* rhombohedral Zn2Li3 in R-3m: RPBE calculated band gap 0.0 eV
* wurtzite BP: GW (G₀W₀@PBE) calculated band gap 1.6 eV [experimental value: BP (zinc blende, F-43m): band gap = 2.0 eV]
* cubic Sr2ClF3 in Pn-3m: HSE06@PBE calculated band gap 7.6 eV
* trigonal Al2GaSb3 in P3m1: r²SCAN calculated band gap 0.9 eV